Ta5Nb6Pt (Immm, No. 71)
functional: DFT-r2SCAN
principal EFG component Vzz at the Pt site: 1.77 ×10²¹ V/m²
quadrupole asymmetry parameter for platinum: 0.57

RbMnH2Cl8 (P-1)
functional: r²SCAN+U+rVV10
CBM effective mass: 1.70 m0

monoclinic Cu2GeS3, Gd-on-Cu substitution, lattice site 4a (0 0.08 0), growth environment most favourable for its incorporation
functional: r²SCAN with HSE06 band edges
remark: further charges may be stable
formation energy in the +2 charge state with the Fermi level at the valence band maximum: 1.75 eV

Sr2Ni3N2 (Cmce, No. 64)
functional: DFT-r2SCAN
ΔE_hull: 22 meV atom⁻¹

Cs2BiF6 (Fm-3m, No. 225)
functional: DFT-HSE06
calculated electronic band gap: 1.48 eV

Sc3MnCo8 (R3m, No. 160)
functional: r²SCAN with spin–orbit coupling
magnetocrystalline anisotropy K: 0.14 MJ/m³
magnetocrystalline anisotropy energy: 0.015 meV per magnetic atom
anisotropy field: 0.33 T
magnetic hardness parameter κ: 0.39
BH_max limit: 191 kJ/m³

chalcopyrite CuInTe2, cell and ions relaxed in r2SCAN+rVV10
functional: r²SCAN+rVV10 with independent particles and G0W0's gap
remark: at long wavelengths
refractive index (RI): 3.23
birefringence magnitude: 0.0851
expt.: refractive index = 3.4 (chalcopyrite)

amorphous Hf2Si2O5N2, N vacancy, mean over sites
functional: DFT-HSE06
remark: this method failed its lab check in oxides; a learned potential made the glass
transition level ε(2+/+) measured from the VBM: 1.98 eV
transition level ε(2+/+) measured down from the CBM: 2.40 eV

Ca2P2O7·2H2O (P-1), at 300 K
functional: DFT-r2SCAN
percent 4-phonon contribution to τ⁻¹ of heat-carrying phonons: 7
tunnelling contribution as a percentage of thermal conductivity: 23

CaAu4Zn9 (I4/mcm, No. 140), 197Au Mössbauer spectroscopy
functional: DFT-r2SCAN
QS(Au): -1.20 mm/s
principal EFG component Vzz at the Au site: -11.3 ×10²¹ V/m²
quadrupole asymmetry parameter for gold: 0.01

SrNiN (P4/mmm, No. 123)
functional: DFT-r2SCAN
V/N: 17.1 A^3/atom

Cs5IrO6 (C2/m, No. 12), 193Ir Mössbauer spectroscopy
functional: DFT-r2SCAN
QS(Ir): -2.34 mm/s
principal EFG component Vzz at the Ir site: -14.9 ×10²¹ V/m²
quadrupole asymmetry parameter for iridium: 0.33

polar orthorhombic ZrO2, Hf-on-Zr substitution, under the most favorable growth conditions for the defect
functional: r²SCAN with HSE06 band edges
remark: further charges may be stable
formation energy in the 0 charge state with the Fermi level at the valence band maximum: 0.07 eV

Ni5Pt6Ge (Immm, No. 71)
functional: r²SCAN with spin–orbit coupling
magnetocrystalline anisotropy K: 0.17 MJ/m³
magnetocrystalline anisotropy energy: 0.034 meV per magnetic atom

HoRu3B2 (P6/mmm, No. 191)
functional: DFT-r2SCAN
energy width ΔE of the hyperbolic window: 0.09 eV

tetragonal Ta2Se (001) on top of C49 ZrSi2 (010)
functional: r²SCAN+rVV10
work of separation: 1.33 J/m^2
ΔΦ (Ta2Se relative to ZrSi2): -0.57 eV

Sr2Pd6AuGe (C2/m, No. 12), 197Au Mössbauer spectroscopy
functional: DFT-r2SCAN
QS(Au): -3.55 mm/s
principal EFG component Vzz at the Au site: -33.1 ×10²¹ V/m²
quadrupole asymmetry parameter for gold: 0.25

CdMnIn4S8 (P-4, No. 81)
functional: r²SCAN+rVV10
AFM ordering temperature (TN): 12 K
minimum magnon velocity v_min: 0.54 km/s

Mg2PdAu4Zn (P4/mmm, No. 123)
functional: DFT-r2SCAN
principal EFG component Vzz at the Au site: -8.43 ×10²¹ V/m²
quadrupole asymmetry parameter for gold: 0.60

amorphous Nb2Si2O9 on Ge
functional: DFT-r2SCAN
remark: a learned potential made the glass; this method failed its lab check
dielectric layer mass density: 3.014 g/cm^3
insulator ε∞: 2.962

tetragonal perovskite BaTiO3, structure from r2SCAN relaxation
functional: G₀W₀@r²SCAN, plus r²SCAN's shift by spin-orbit coupling
calculated minimum direct band gap: 3.81 eV
expt.: smallest direct gap = 3.05 eV (298 K, optical absorption)

LiCuVO4 (Imma, No. 74), temperature: 300 K
functional: DFT-r2SCAN
heat-capacity-weighted anharmonic linewidth-to-frequency ratio in percent: 3.2

AlGaAs2 (001) contacted by Sr
functional: r²SCAN with HSE06 band edges
remark: this method failed a lab check: a barrier's change between two contacts on one III–V crystal; this method failed a lab check: a barrier's change between two nitrides or other such compounds on Si or Ge
electron barrier height: 0.64 eV
hole barrier height: 1.09 eV

AlB2-type CrB2
functional: r²SCAN with spin–orbit coupling
magnetocrystalline anisotropy K: 0.12 MJ/m³
magnetocrystalline anisotropy energy: 0.018 meV per magnetic atom